DFT results

compound, space group, case, functional, remark, result
Y11Ni4In9, Cmmm, "r2SCAN structure, axes c < a < b", r2SCAN, -, "a-axis ρ₀λ figure of merit in the constant-mean-free-path approximation 44.4 ×10⁻¹⁶ Ω m²; ρ₀λ product along b (constant mean free path approximation) 61.0 ×10⁻¹⁶ Ω m²; (ρ₀λ)_c, constant mean free path 14.6 ×10⁻¹⁶ Ω m²; ρ·λ (constant-MFP model, with ρ taken as 3/Tr σ) 28.0 ×10⁻¹⁶ Ω m²"
B2Co2Y, #139, -, r2SCAN+SOC, not checked against measurements, "a-axis ρ₀λ figure of merit in the constant-mean-free-path approximation 18.3 ×10⁻¹⁶ Ω m²; (ρ₀λ)_c, constant mean free path 10.1 ×10⁻¹⁶ Ω m²; ρλ averaged over directions at constant λ 14.4 ×10⁻¹⁶ Ω m²"